- ZrSn2Se6 (No. 148), two-dimensional structure, 1 monolayer: HSE06+BSE E_b (lowest direct exciton) 0.456 eV, lowest dipole-allowed exciton energy 0.932 eV
- MgAg2GeO4 (No. 82): SG4 calculated width of the largest electronic gap close to E_F 0.213 eV, calculated E_LUMO − E_HOMO 0.213 eV
- Ti3CuAl2 (No. 10), neutral aluminum vacancy defect (Vac(Al)) (site 1 of 3), cell size N_atoms = 24: DFT-PBEsol electronic DOS in a window of about ±0.4 eV centered on the Fermi energy 1.065 states/eV per atom
- ordered Sn0.5Ge0.5O (No. 129), aluminum replacing tin (Al(Sn)), 1 of 8 replaced: SCAN+rVV10 net magnetic moment of the simulation cell (spin only) 0.999 μ_B, largest atomic spin magnetic moment 0.117 μ_B